Within HSE, a RbSr2BiO5(100) slab in Immm, No. 71 (4.2-Å-thick slab) is found to have an IP of 5.16 eV.

an orthorhombic yttrium indium oxide(100) slab (5.8-Å-thick slab) was studied in r2SCAN+rVV10, where its IP equals 5.93 eV.

An isolated sheet of TeAsI in P21/m, No. 11 (3-layer) was studied in rVV10, where its IP equals 5.58 eV.

The (010) surface of SrMgH4 in Cmc21 (19.9 Å film) was studied in r2SCAN+rVV10, where its IP equals 5.09 eV.

a PbCdOCl2(010) slab in P21/c, No. 14 (18.1-Å-thick slab) was studied in HSEsol, where its IP equals 7.85 eV.

An isolated sheet of SnO2 (tin dioxide) in P-3m1, No. 164 (1 layer thick) was studied in HSE06@PBE, where its IP equals 9.66 eV. As measured, SnO2 (P42/mnm) has an ionisation energy of 8.6 eV.

Within MS2, an isolated sheet of NiCl2 (nickel chloride) in P63mc, No. 186 (2-layer) is found to have an IP of 7.09 eV.

Within r²SCAN, the (11-20) surface of Ga2Al2P3As in P3m1 (5.8 Å film) is found to have an IP of 5.86 eV.

Within HSEsol, a Cs4IrO4(010) slab in C2/m, No. 12 (13.3-Å-thick slab) is found to have an IP of 3.82 eV.

an ordered Sn0.2Ge0.8S0.4Se0.6(11-20) slab in R3m, No. 160 (7.8-Å-thick slab) was studied in LDA (remark: doubtful: the cells may differ in a second way, such as a distortion that only some of them made, so their differences needn't come from the stated change), where its IP equals 5.03 eV.

The (010) surface of Sc2MnNiO6 in P21/c (5.3 Å film) was studied in HISS (remark: not the ground state), where its IP equals 7.55 eV.

The (11-20) surface of Sr2AsI in R-3m (13.7 Å film) was studied in r²SCAN, where its IP equals 3.56 eV.

The (100) surface of YTaN2O in Pnma (11.4 Å film) was studied in optPBE-vdW, where its IP equals 5.70 eV.

An isolated sheet of ordered MoSe1.5Te0.5 was studied in GGA-PBEsol (remark: doubtful), where its IP equals 5.43 eV.

Within GGA-PBEsol, the (010) surface of Hg3S2Se in Cc (19.0 Å film) is found to have an IP of 5.36 eV.

Within PBEsol+D3, a wurtzite cadmium oxide(11-20) slab (5.4-Å-thick slab) is found to have an IP of 5.82 eV.

Within SCAN+rVV10, an ordered Mg0.5Hg0.5S(010) slab in Cm, No. 8 (6.2-Å-thick slab) is found to have an IP of 6.11 eV.

Within HSE, the (11-20) surface of LiGeBiTe3 in P3m1 (6.4 Å film) is found to have an IP of 5.06 eV.

Within GGA-PBEsol, an ordered In0.6Al0.4As0.8Sb0.2(010) slab in Imm2, No. 44 (8.5-Å-thick slab) is found to have an IP of 4.75 eV.

A (100) thin film of SrZnAsF (~8 Å thick, outermost As replaced by P) was studied in HSE, where its IP equals 3.99 eV.

Within r2SCAN+D3(BJ), a sheet of In8Te2Se3S3 in Cm (1 layer) (remark: doubtful) is found to have an IP of 5.71 eV.

Within GGA-PBEsol, a NaCl-type lithium iodide(110) slab (10.5-Å-thick slab) is found to have an IP of 5.68 eV. In experiments on LiI (Fm-3m), the ionisation energy is 7.3 eV (photoemission threshold).

an ordered In0.8Ga0.2P0.8As0.2(100) slab in Imm2, No. 44 (8.2-Å-thick slab) was studied in GGA-PBEsol, where its IP equals 5.08 eV.

Within r2SCAN+D3(BJ), an isolated sheet of LuScS2Br2 in Pmm2, No. 25 (1 layer thick) (remark: doubtful) is found to have an IP of 7.05 eV.

an ordered InP0.2As0.8(100) slab in Imm2, No. 44 (8.5-Å-thick slab) was studied in HSE03, where its IP equals 5.30 eV.

a trirutile-type nickel antimonate(100) slab (9.3-Å-thick slab) was studied in r²SCAN, where its IP equals 7.48 eV.

Within HISS, a V2MoO6(101) slab in P42/mnm, No. 136 (8.1-Å-thick slab) is found to have an IP of 5.76 eV.

Within GGA-PBEsol, a MgPb3SnS5(11-20) slab in R3m, No. 160 (6.1-Å-thick slab) is found to have an IP of 4.34 eV.

Within EV93, an ordered Cd0.2Zn0.8Se0.8Te0.2(010) slab in Imm2, No. 44 (8.2-Å-thick slab) is found to have an IP of 4.72 eV.

The (100) surface of BaZnOS in Pca21 (9.4 Å film) was studied in r²SCAN, where its IP equals 4.44 eV.

Within optB86b-vdW, the (11-20) surface of In3Al2Sb5 in R3m (9.0 Å film) is found to have an IP of 4.85 eV.

An isolated sheet of HfTeSe4 in P2/m, No. 10 (2-layer) was studied in HSE06+D3(BJ), where its IP equals 5.89 eV.